Computed values

gas-phase reaction Zr(N(CH3)2)4 + SiH3NHSiH3 → Zr(N(SiH3)2)(N(CH3)2)3 + HN(CH3)2, second reactant: a molecular model of an imide bridge; surface modeled: silicon nitride / transition-state theory with Eckart tunneling on PW6B95-D3(BJ)//ωB97X-D3(BJ) (remark: not checked against measurements; overstated, as the saddle lies below the reactants) / common logarithm of the high-pressure limiting rate coefficient in cm³ molecule⁻¹ s⁻¹ at 100 °C: -15.9 / common logarithm of the high-pressure limiting rate coefficient in cm³ molecule⁻¹ s⁻¹ at 200 °C: -15.9 / common logarithm of the high-pressure limiting rate coefficient in cm³ molecule⁻¹ s⁻¹ at 300 °C: -15.9 / common logarithm of the high-pressure limiting rate coefficient in cm³ molecule⁻¹ s⁻¹ at 400 °C: -15.8
substitutional W on one Si site 3.2 Å below the Si-terminated Mo<sub>3</sub>Si(110) surface / RPBE on rescaled rev-vdW-DF2 geometries (remark: the same calculation in rev-vdW-DF2 missed its lab check on pure metals) / substitutional formation energy E<sub>form</sub> (W supplied by solid tungsten, Si removed to solid silicon): 2.04 eV
hydrogenated amorphous carbon with 36 atomic percent hydrogen (simulated as C<sub>96</sub>H<sub>54</sub>), one triplet O2 molecule, lowest-energy interstitial site of one cell, centre 2.58 Å from the nearest pristine host atom, shortest contact with the host O···H 2.51 Å, static configuration / r²SCAN+rVV10 (remark: the glass is a bond-switching model; the search can miss sites where the gas takes an electron or reacts) / net charge of the molecule from Bader analysis: -0.12 e / on-molecule spin as a fraction of the free-molecule spin (S/S<sub>free</sub>): 0.95 / bond length r of the molecule: 1.238 angstrom / largest shift in position of a host atom: 0.02 angstrom / glass-network distortion energy ΔE<sub>dist</sub>: 0.00 eV
adsorbed IrH(PF<sub>3</sub>)<sub>4</sub> on Ir(111) with preadsorbed CO at 5.6 per nm², simulation cell of 1.61 nm² in the surface plane / optB88-vdW//rev-vdW-DF2 (remark: the same calculation in rev-vdW-DF2 missed its lab check on clean surfaces; an adsorbed state may be short-lived) / energy of adsorption (negative = exothermic): -0.86 eV / change in E<sub>ads</sub> with respect to the pristine surface (positive = less strongly bound): 0.03 eV
the gas-phase dissociative electron attachment e⁻ + YMe → Y + CH3⁻ / ωB97M-V//ωB97X-D3(BJ) (remark: not checked against measurements; an atom's spin-orbit lowering may be too small) / thermodynamic threshold (T = 0 K): 2.78 eV
diamond cubic Si [Fd-3m], Ge on Si's site next to interstitial Cr, charge +1, spin 5/2, about C2v symmetry, nucleus: Si with 4 Si at 2.33 to 2.35 Å, 4.82 Å from the atom with the most spin, mean of 2 alike / HSE06 hybrid DFT (remark: the isotropic part lacks core polarization) / weakest principal silicon-29 hyperfine coupling: -3.39 MHz / ²⁹Si A-tensor principal component of second-largest magnitude: -3.40 MHz / largest-magnitude principal value of the ²⁹Si hyperfine tensor: -4.13 MHz
amorphous HfO<sub>2</sub> film surface with an areal OH density of 6.7/nm², tetrakis(tert-butoxo)hafnium adsorbed on a full inhibitor layer of butylphosphonic acid (bound by BuPO3H2 + OH* → PC4H10O3* + H2O; 3.3 per nm²), less one molecule per cell,, lateral cell area: 1.19 nm² / rev-vdW-DF2//r²SCAN+rVV10 (remark: not checked against measurements; crowded by its periodic images; one patch of a glass that a learned potential made) / molecular ΔE<sub>ads</sub> (negative for binding): -1.07 eV
Ba-doped polar orthorhombic ZrO<sub>2</sub> (Pca2₁) with Ba on 3.12% of cation sites and charge-compensating vacancies on 1.56% of O sites, single-domain (001) epitaxial film at -2% in-plane biaxial strain, single Zr<sub>31</sub>BaO<sub>63</sub> SQS, 1 ∥ long axis, 3 ∥ polarization defined relative to the fluorite phase / DFT (PBEsol) (remark: not checked against measurements) / elastic stiffness constant C<sub>44</sub>: 82 GPa / elastic stiffness constant C<sub>55</sub>: 88 GPa / elastic stiffness constant C<sub>66</sub>: 124 GPa
Hf-substituted anatase TiO<sub>2</sub> (2 Hf on Ti sites per 8 formula units), one SQS supercell relaxed to zero stress, P-1 symmetry, parent anatase axes, a ≤ b / DFT (PBEsol) (remark: the same calculation in PBEsol on the r2SCAN+rVV10 structure missed its lab check; functionals give different space groups) / optical dielectric constant ε<sub>opt</sub> (E ∥ a): 6.16 / high-frequency relative permittivity ε<sub>∞</sub> in the b direction: 6.03 / c-axis electronic dielectric constant: 5.56
amorphous multicomponent oxide with In, Ga and Zn cations in a mole ratio of 2:1:1, O atom (bonded to 2 In and 2 Zn; 2.95 Å from the defect) at interstitial H (charge -1; as a hydroxyl; nearest metals Ga at 2.3 Å, Ga at 2.4 Å, Zn at 2.6 Å, Zn at 2.6 Å and Zn at 2.6 Å) / HSE06 on r²SCAN geometries (remark: such values missed their lab check; a learned potential made the glass; it may ionize in a larger cell; metals trap two of the electrons, and in HSE06 such forms are almost never as stable as charge +1) / ¹⁷O quadrupolar coupling constant C_Q: -1.55 MHz
ordered Sc<sub>0.125</sub>Al<sub>0.875</sub>N [Cm, #8], phosphorus interstitial defect, ordered alloy / G0W0 from r²SCAN + r²SCAN relaxation energies (remark: a lower state may be missing; the guest may have taken a host atom's site; a charge may not be stable; the host's gap may be too narrow; not converged with the cell's size; not checked against measurements) / (-3/-1) charge transition level above the VBM: 5.37 eV
ZnInGaO4 [R3m], Ti on In's site, ordered model, charge +1, no free-carrier scattering, 1e20 defects/cm³ / PBEsol (partly with r²SCAN force constants) + T-matrix and Boltzmann transport (remark: the same calculation in r2SCAN missed its lab check on dopants that give free carriers; the defect's scattering is probably a little low; the change in the bonds probably reaches beyond the atoms calculated; the real, disordered material conducts heat much less well) / 300 K lattice thermal conductivity k<sub>⊥c</sub>: 22.5 W/m-K / phonon thermal conductivity parallel to the c-axis at T = 300 K: 17.2 W/m-K
amorphous SiO<sub>2</sub> film surface with an areal OH density of 4.1/nm², reaction O-H* + Ru(dmbd)(CO)3 → O-Ru(CO)3(dmbd·H)* (Ru(dmbd)(CO)3 = tricarbonyl(2,3-dimethylbutadiene)ruthenium) at a full inhibitor layer of (dimethylamino)trimethylsilane (bound by SiMe3(NMe2) + H* → SiC3H9* + C2H7N; 2.8 per nm²), lateral cell area: 1.45 nm² / ωB97M-V//r²SCAN+rVV10 (remark: not checked against measurements; one patch of a glass that a learned potential made; the slab has a lower form) / reaction energy before product desorption, relative to the separated reactants: 1.31 eV
InP(110) slab with 4.1 HCl per nm² adsorbed on its originally bare surface, lateral cell area of 1.47 nm² / r²SCAN+rVV10 (remark: from a provisional projection) / mean ICOHP in the starting surface of the indium–phosphorus back bonds that remain intact, surface In subsequently bonded to 1 added Cl: -4.89 eV / final-state average ICOHP of the unbroken back bonds to P of surface In atoms having 1 added Cl neighbors: -4.42 eV
GeCl⁻ formation through loss of neutral NH<sub>2</sub> in DEA to gaseous GeCl(NH<sub>2</sub>) / r²SCAN-D4//ωB97X-D3(BJ) (remark: not checked against measurements) / thermodynamic threshold (T = 0 K): 2.25 eV
gaseous Al(NMe2)3, name: tris(dimethylamido)aluminium / ωB97X-D3(BJ) / zero-point vibrational energy: 6.773 eV